Calculated properties

Within r2SCAN+rVV10 with HSE06 band edges, a trigonal BaMg₂P₂ (0001)/hexagonal BN (0001) junction is found to have a valence-band offset (BaMg₂P₂ minus BN) of 2.94 eV and a conduction-band offset (BaMg₂P₂ minus BN) of -0.82 eV.
Within r2SCAN+rVV10 with HSE06 band edges, a cubic CdTe (100)/chalcopyrite ZnSnSb₂ (100) junction, coincidence cell 3 (remark: not checked against measurements) is found to have a valence-band offset (CdTe minus ZnSnSb₂) of -1.10 eV and a conduction-band offset (CdTe minus ZnSnSb₂) of -0.17 eV.
F-43m InP(100) on F-43m CuBr(100), fit 2 was studied in r2SCAN+rVV10 (remark: not checked against measurements), where its valence-band offset (InP minus CuBr) equals -0.97 eV and its conduction-band offset (InP minus CuBr) equals -0.78 eV.
F-43m ZnTe(110) on Cmcm MgTi2O5(001) was studied in r2SCAN+rVV10 with HSE06 band edges, where its valence-band offset (ZnTe minus MgTi₂O₅) equals 2.25 eV and its conduction-band offset (ZnTe minus MgTi₂O₅) equals -0.17 eV.